Simulation summary

When intermetallic Ti4CoCuAl4 in P4mm (superlattice with a 2 + 2 repeat) is calculated with EAM (force field), the G_VRH is 31.16 GPa, the Hill Young's modulus E_H is 82.95 GPa, the Poisson's ratio (Voigt–Reuss–Hill average) is 0.331, the polycrystalline longitudinal sound velocity is 5.326 km/s, the aggregate shear-wave velocity V_S is 2.677 km/s and the Debye characteristic temperature from elastic data is 353.9 K.

When intermetallic Ag2Au in P-3m1 is calculated with DFT (LDA), the average DOS within approximately ±0.4 eV of the Fermi level is 0.259 states/eV per atom.

When BaSr3In4As4 in I4mm is calculated with HISS, the volume per atom is 32.0 A^3/atom.

We ran hybrid DFT (HSE06) on PtSn4-type IrSn4 and found that its average DOS within approximately ±0.4 eV of the Fermi level is 0.303 states/eV per atom.